orthorhombic Ba2BiH (Pnma, no. 62) by r2SCAN+rVV10 → cell volume per atom 31.5 Å3/atom
orthorhombic NbMnAs (Pnma, no. 62) by GGA-PBE → cell volume per atom 14.7 Å3/atom